Simulation summary

| Compound | Theory | Remark | Result |
|---|---|---|---|
| amorphous Se-Ge-Te-In (29 at.% Ge, 17 at.% Te and 14 at.% In, balance Se) | r²SCAN with HSE06's shift | a learned potential made the glass; this method failed a lab check: Tauc gap, between like materials | calculated Tauc band gap 0.861 eV |
| amorphous Si57La37Mg6 oxide | r²SCAN with HSE06's shift | a learned potential made the glass | n (λ = 633 nm) 1.741 |
| amorphous tantalum titanium hafnium oxide (Ta$_{0.5}$Ti$_{0.27}$Hf$_{0.23}$O$_{2.25}$) | r²SCAN+rVV10 | a learned potential made the glass | density (d) 7.240 g/cc; modulus of elasticity in tension 105 GPa; average cation coordination number 5.90; mean bond length ⟨d⟩ 2.003 Å; energy of formation from the elements -3.24 eV per atom |
| amorphous Ge-S-Se (40 at.% S and 18 at.% Se, balance Ge) | r²SCAN with HSE06's shift | a learned potential made the glass; this method failed a lab check: Tauc gap, between like materials | calculated Tauc band gap 1.51 eV |